Calculated properties

r²SCAN gives HfB12 (space group Fm-3m) a shear modulus G of 215 GPa and a Young's modulus of elasticity of 497 GPa.